Within transition-state theory with Eckart tunneling on PW6B95-D3(BJ)//ωB97X-D3(BJ), the gas-phase reaction SiCl(CH3)3 + SiF(OH)(OSiH3)2 → Si(CH3)3(OSiF(OSiH3)2) + HCl (second reactant: a molecular model of a silanol beside a fluoride; surface modeled: silica) (remark: not checked against measurements) is found to have a log10(k∞/cm³ molecule⁻¹ s⁻¹) at 100 °C of -31.5, a log10(k∞/cm³ molecule⁻¹ s⁻¹) at 200 °C of -28.4, a log10(k∞/cm³ molecule⁻¹ s⁻¹) at 300 °C of -26.3 and a log10(k∞/cm³ molecule⁻¹ s⁻¹) at 400 °C of -24.9.